Computed values

Crystal	Space group	Functional	Result
C₁₇H₁₉ClN₂O	P1̄, triclinic	r2SCAN+rVV10	n-type DOS effective mass 7.3 mₑ; effective density of states for electrons at T = 300 K 5e+20 per cm³; gap to the next-higher conduction band 0.16 eV; mh 32 mₑ; hole density-of-states effective mass 11 mₑ; effective density of states in the valence band at 300 K 9.8e+20 per cm³
K₂CaNpF₈	I4̄m2, tetragonal	r2SCAN+U	spin splitting between the valence band edges 1.85 eV; width of the fully spin-polarized energy window above the CBM 1.01 eV
Y₂CoRh	P4/mmm, tetragonal	DFT (r2SCAN)	real part of the dielectric function at 633 nm -4.0; Im(ε) at 633 nm 20
C₆H₆BBrO₂	P1̄, triclinic	r2SCAN+rVV10	2p orbital population per C atom (occupied states) 2.9; DOS-weighted average of E − E_VBM over occupied C 2p states -4.24 eV; 1s orbital population per H atom (occupied states) 0.6; DOS-weighted average of E − E_VBM over occupied H 1s states -5.93 eV; 2p orbital population per B atom (occupied states) 1.3; DOS-weighted average of E − E_VBM over occupied B 2p states -5.32 eV
AgMgGaSe₃	Cm, monoclinic	r2SCAN+rVV10	B/G ratio 3.67; longitudinal sound velocity 3.96 km/s; shear sound velocity 1.77 km/s; average acoustic velocity 2.00 km/s; Debye temperature 203 K; minimum lattice contribution to the thermal conductivity 0.49 W/m-K
Y₂(CO₃)₂(C₂O₄)·2H₂O	Cmcm, orthorhombic	hybrid DFT (HSE06)	calculated Eg^dir 5.41 eV; calculated electronic band gap Eg with SOC included 5.41 eV
Rb₂Pb₂USe₆	C2/m, monoclinic	r2SCAN+rVV10	hole effective mass along [010] 0.73 mₑ; hole effective mass along the a axis 0.81 mₑ; mh* (⊥ ab plane) 15 mₑ
LaCuPF	P4/nmm, tetragonal	DFT (r2SCAN)	shortest Cu–P bond length 2.41 Å; shortest La–F bond length 2.56 Å